MgAg2GeS4 (I-4) by LDA (remark: doubtful: it includes the strain energy of another functional's geometry) → energy of formation -0.58 eV per atom
CdSn₅Te₆ (C2/m) by r2SCAN → energy of formation -0.28 eV per atom
YIrSi₃ (I4mm) by r2SCAN → energy of formation -0.83 eV per atom
A15 Ta3Si (Pm-3n) by PBEsol → energy of formation -0.31 eV per atom [expt.: Ta3Si (P42/n): formation enthalpy = -37 kcal/mol (298 K)]